compound & space group & method & result \\
\hline
NaAuNpSe3 & Cmcm & r2SCAN+rVV10 & mean Bader charge on sodium atoms 0.88 e; mean Bader charge on gold atoms -0.23 e; mean Bader charge on neptunium atoms 1.87 e; mean Bader charge on selenium atoms -0.84 e \\
C12H6F6N2O & C2/c & r2SCAN+rVV10 & mean Bader charge on carbon atoms 0.60 e; mean Bader charge on hydrogen atoms 0.11 e; mean Bader charge on oxygen atoms -1.20 e; mean Bader charge on nitrogen atoms -1.29 e; mean Bader charge on fluorine atoms -0.68 e \\
Sr3Zn2Al9 & Immm & r²SCAN & mean Bader charge on strontium atoms 1.25 e; mean Bader charge on zinc atoms -0.75 e; mean Bader charge on aluminum atoms -0.25 e \\
C26H36N2O2 & P-1 & r2SCAN+rVV10 & mean Bader charge on carbon atoms 0.10 e; mean Bader charge on hydrogen atoms 0.05 e; mean Bader charge on oxygen atoms -1.22 e; mean Bader charge on nitrogen atoms -1.08 e \\
anosovite-type tantalum(V) nitride & - & r²SCAN & mean Bader charge on tantalum atoms 2.70 e; mean Bader charge on nitrogen atoms -1.62 e \\
Ba2Pt3AgSb4 & P-4m2 & r2SCAN+rVV10 & mean Bader charge on barium atoms 1.30 e; mean Bader charge on platinum atoms -1.04 e; mean Bader charge on silver atoms -0.16 e; mean Bader charge on antimony atoms 0.17 e \\
strontium phosphide & Ia-3 & r2SCAN+rVV10 & mean Bader charge on strontium atoms 1.41 e; mean Bader charge on phosphorus atoms -2.12 e \\
CsHgScTe3 & Cmcm & r2SCAN+rVV10 & mean Bader charge on cesium atoms 0.78 e; mean Bader charge on mercury atoms 0.02 e; mean Bader charge on scandium atoms 1.72 e; mean Bader charge on tellurium atoms -0.84 e \\
TlNpGeSe3 & P21/m & r2SCAN+rVV10 & mean Bader charge on thallium atoms 0.59 e; mean Bader charge on neptunium atoms 1.75 e; mean Bader charge on germanium atoms 0.57 e; mean Bader charge on selenium atoms -0.97 e \\
YSc4S4 & C2/m & r²SCAN & mean Bader charge on yttrium atoms 1.70 e; mean Bader charge on scandium atoms 1.33 e; mean Bader charge on sulfur atoms -1.75 e \\
ordered LaAuSn0.5Si0.5 & P3m1 & r²SCAN & mean Bader charge on lanthanum atoms 1.64 e; mean Bader charge on gold atoms -1.19 e; mean Bader charge on tin atoms -0.35 e; mean Bader charge on silicon atoms -0.55 e \\
CeAsS & Pnma & r²SCAN & mean Bader charge on cerium atoms 1.79 e; mean Bader charge on arsenic atoms -0.52 e; mean Bader charge on sulfur atoms -1.26 e \\
Ti5NbPt2 & P-4m2 & r²SCAN & mean Bader charge on titanium atoms 1.01 e; mean Bader charge on niobium atoms 0.29 e; mean Bader charge on platinum atoms -2.67 e \\
BaAg2Ga & R-3m & r²SCAN & mean Bader charge on barium atoms 1.26 e; mean Bader charge on silver atoms -0.55 e; mean Bader charge on gallium atoms -0.17 e \\
Gd6RhCl10 & P-1 & r2SCAN+rVV10 & mean Bader charge on gadolinium atoms 1.73 e; mean Bader charge on rhodium atoms -2.59 e; mean Bader charge on chlorine atoms -0.78 e \\
FrY2CuS4 & Cmcm & r²SCAN & mean Bader charge on francium atoms 0.80 e; mean Bader charge on yttrium atoms 2.03 e; mean Bader charge on copper atoms 0.47 e; mean Bader charge on sulfur atoms -1.33 e \\
RhPdCuSb & F-43m & r²SCAN & mean Bader charge on rhodium atoms -0.46 e; mean Bader charge on palladium atoms -0.35 e; mean Bader charge on copper atoms 0.26 e; mean Bader charge on antimony atoms 0.56 e \\
Ca2P2O7 & C2/m & r²SCAN & mean Bader charge on calcium atoms 1.66 e; mean Bader charge on phosphorus atoms 3.89 e; mean Bader charge on oxygen atoms -1.59 e \\
Cs8OI3Br3 & R-3m & r2SCAN+rVV10 & mean Bader charge on cesium atoms 0.80 e; mean Bader charge on oxygen atoms -1.48 e; mean Bader charge on iodine atoms -0.81 e; mean Bader charge on bromine atoms -0.84 e \\
Sr2AgGa3 & Fmmm & r²SCAN & mean Bader charge on strontium atoms 1.38 e; mean Bader charge on silver atoms -0.79 e; mean Bader charge on gallium atoms -0.66 e \\
Eu3SnI8 & R-3m & r2SCAN+rVV10 & mean Bader charge on europium atoms 1.46 e; mean Bader charge on tin atoms 0.98 e; mean Bader charge on iodine atoms -0.67 e \\
NdCl3·6H2O & P2/c & r2SCAN+rVV10 & mean Bader charge on neodymium atoms 2.34 e; mean Bader charge on oxygen atoms -1.25 e; mean Bader charge on hydrogen atoms 0.62 e; mean Bader charge on chlorine atoms -0.74 e \\
TlH4Cl & C2/m & r2SCAN+rVV10 & mean Bader charge on thallium atoms 0.76 e; mean Bader charge on hydrogen atoms -0.01 e; mean Bader charge on chlorine atoms -0.73 e \\
HfVO4F & C2/m & r²SCAN & mean Bader charge on hafnium atoms 2.83 e; mean Bader charge on vanadium atoms 2.32 e; mean Bader charge on oxygen atoms -1.10 e; mean Bader charge on fluorine atoms -0.76 e \\